## SiO2 on (001)-oriented Si0.75Ge0.25 strained to match the silicon lattice, Si atom (bonded to 3 O at 1.61 to 1.64 Å and 1 Si at 2.41 Å; 1.2 Å from the defect's centre; 3.3 Å into the amorphous SiO2 from the interface) at an O vacancy (charge 0; 2.7 Å into the amorphous SiO2 from the interface) in a stack
HSE06 ΔSCF results
remark: atoms' shifts narrowly missed their lab check; one small model of the interface; the alloy is an ordered stand-in; the frozen core made Si's shifts 12% too large in test molecules
core-level Si 2p binding-energy shift (relative to the same atom without the defect): -0.72 eV